With HSE06+D3(BJ), we obtain for GeSSe in P3m1, trigonal (cell parameters taken from HfSSe) a computed bandgap energy of 0.7 eV.